formula, theory, net spin moment [Bohr magnetons per atom]
mullite-type Bi₂Al₄O₉, r²SCAN0, 0.00